Q: What does r²SCAN give for a (110) slab of CuAu-type NaBi (19.2 Å thick layer) (remark: doubtful)?
A: The surface energy is 0.3 J/m².

Q: What does LDA give for a neutral N vacancy defect (site 1 of 2) in β-Si3N4 (28-atom supercell)?
A: The total magnetic moment per cell is 1 μB and the maximum local spin moment is 0.260 μB.

Task: estimate the rev-vdW-DF2 result for a sheet of WMoTe4 (space group C2/m) (2 layers).
Answer: ionization potential 5.0 eV

Q: What does PBE give for a (001)-oriented slab of Pb (thickness of about 7 Å, with substitution of the outermost Pb by Ge) (remark: doubtful)?
A: The mean density of states in a window of roughly ±0.2 eV centred on EF is 0.434 states/eV per atom.

Q: What does PBEsol give for Pt3 Ru1 (space group No. 221)?
A: The formation energy per atom is 0.1 eV/atom.

Task: estimate the PBEsol result for a (100) slab of Bi1 Sn1 (space group No. 119) (9.3 Å thick layer).
Answer: surface energy 0.4 J/m²

Task: estimate the LDA result for Co4 Pd1 Pt3 (space group No. 47).
Answer: mean density of states in a window of roughly ±0.4 eV centred on EF 1.288 states/eV per atom, spin polarization near the Fermi level -49.79 % and maximum local spin moment 1.764 μB

Task: estimate the revPBE result for L12 CuPt3 (space group No. 221).
Answer: bulk modulus 203 GPa

Q: What does r²SCAN give for Eu1 Ge3 Si1 Sr1 (space group No. 44)?
A: The mean density of states in a window of roughly ±0.4 eV centred on EF is 0.987 states/eV per atom, the spin polarization near the Fermi level is 72.54 % and the maximum local spin moment is 6.463 μB.

Q: What does PBE give for the (100) surface of MoOS (space group Cmmm) (10.4 Å film)?
A: The surface energy is 0.5 J/m².

Q: What does r²SCAN give for substitutional Te on the Br site in a sheet of Br2 Ni1 (on 1 of 24 sublattice sites) (remark: doubtful)?
A: The E_vac − EF is 5.8 eV.

Task: estimate the WC result for the (10-10) surface of wurtzite CdTe (space group P63mc) (12.1 Å film).
Answer: ionization potential 5.3 eV
Experiment gives CdTe (F-43m) an ionisation energy of 5.9 eV (photoemission threshold).